Simulation summary

## HfNb2C2 (No. 71), (103) face
r2SCAN results
remark: on (103), with the saddle 0.50 eV below the gas
energy barrier for dissociating gaseous H2O on the surface (r²SCAN): 0.00 eV

## Pt7Al (No. 127), (102) face
r2SCAN results
remark: on (102), with the saddle 0.30 eV below the gas
energy barrier for dissociating gaseous H2O on the surface (r²SCAN): 0.00 eV